Computed values

crystal & symmetry & case & theory & density of states within about 0.4 eV of the Fermi level [states/eV per atom] \\
\hline
MoB & C2/c & Zr substituting for Mo, 1 in 14 & r²SCAN-L & 0.430 \\
PtMo$_3$Se$_2$S$_2$Te$_4$ & Cm, No. 8 & - & WC & 0.381 \\